- InGaZnO4 in P2/m, Os on Ga's site, Ga and Zn ordered in rows, charge +2, spin 1/2, about Cs symmetry, nucleus: In with 6 O at 2.15 to 2.28 Å, 3.72 Å from the atom with the most spin: HSE (remark: the isotropic part lacks core polarization) isotropic ¹¹⁵In hyperfine coupling a -5.80 MHz, axial ¹¹⁵In hyperfine coupling b (A∥ = a + 2b) -0.11 MHz